Calculated properties

LaRh2Cu4 (space group I4/mmm); r2SCAN; shear modulus: 48.8 GPa; Young's modulus: 132 GPa; Poisson ratio: 0.35; density: 9.35 g/cm³; hydrostatic bulk modulus: 143 GPa; universal anisotropy index: 0.56